Computed values

[r²SCAN ΔSCF on r²SCAN+rVV10 geometries] hydroxylated wurtzite ZnO(0001), with 5.6 bridging OH per nm², surface O atom (bonded to 2 H and Zn; donating 2 H bonds to O; 0.5 Å above the adsorbate-free surface's top heavy atom) beside reacted acetic acid (split into C2H3O2 (on Zn) and H (on O)), coverage 0.92 per nm² (remark: the slab has an unscreened polarization field; other products may be lower): O 1s final-state shift vs. the substrate line = 1.84 eV
[PBEsol ΔSCF on HSE06 geometries] SiO₂/4H-SiC(112̄0), O atom (bonded to 2 Si at 1.62 to 1.64 Å with an angle of 132°; 4.3 Å from the defect's centre; 5.4 Å into the amorphous SiO2 from the interface) at an O vacancy (charge +2; 4.0 Å into the amorphous SiO2 from the interface) in a stack (remark: atoms' shifts narrowly missed their lab check; one small model of the interface): total minus initial-state O 1s BE shift, both measured from the mean line inside the amorphous SiO₂ with the defect absent = -0.10 eV
[r²SCAN ΔSCF] low quartz (SiO₂), S-vacancy pair (S(O)–v(Si)), charge +2, atom: O with 1 S at 1.57 Å and 1 Si at 1.71 Å, 1.5 Å from the defect (remark: such values missed their lab check): final-state contribution to the O 1s core-level shift relative to the perfect crystal = -0.47 eV
[PBEsol ΔSCF on HSE06 geometries] amorphous Al₂O₃ film on amorphous InGaZnO₄, O atom (bonded to 3 Al at 1.80 to 1.98 Å; 4.7 Å from the defect's centre; 1.2 Å into the amorphous Al2O3 from the interface) at an O vacancy (charge +2; 2.0 Å into the amorphous Al2O3 from the interface) in a stack (remark: atoms' shifts narrowly missed their lab check; one small model of the interface; includes a wider rearrangement of the stack): O 1s ΔBE, final-state part (with defect minus without, same atom) = 0.13 eV